Calculated properties

gas-phase dissociative ionization e⁻ + TaO(OMe)3 → TaO(OMe)2 + OCH3⁺ (rearranged) + 2 e⁻ by PBE0-D3(BJ)//ωB97X-D3(BJ) (remark: not checked against measurements) -> thermodynamic threshold (T = 0 K) 12.16 eV
reaction 2 Co(CO)4(g) + 1/2 Si2Cl6(g) + 3/2 H2(g) → Co2Si(s) + 8 CO(g) + 3 HCl(g) by ωB97M-V with measured sublimation enthalpies and rev-vdW-DF2's formation energy of the solid (remark: this method missed its lab check) -> reaction enthalpy at 298 K 0.87 eV
bare a-InGaZnO4, O atom (bonded to Ru, and to In of the surface) of intact adsorbed RuO4, adsorbed at an areal density of 0.86/nm² by r²SCAN+rVV10 (remark: one small patch, and a learned potential made the glass) -> O–Ru bond length 1.79 Å, O–In(surf) bond length 2.23 Å, height z (z = 0 at the top heavy atom of the adsorbate-free surface) 0.0 Å
Si3N4/Si(001), Si atom (bonded to 1 H at 1.50 Å and 4 N at 1.78 to 1.91 Å; bonded to the added H; 1.5 Å into the amorphous Si3N4 from the interface) at interstitial H (charge -1; 1.1 Å into the amorphous Si3N4 from the interface) in a stack by PBEsol ΔSCF on HSE06 geometries (remark: atoms' shifts narrowly missed their lab check; one small model of the interface; the frozen core made Si's shifts 12% too large in test molecules) -> change in the same atom's Si 2p binding energy on introducing the defect -1.11 eV, initial-state component of the Si 2p CLS vs. the same atom in the defect-free cell -1.03 eV, screening part of the defect-induced Si 2p core-level shift (same atom, with vs. without the defect) -0.08 eV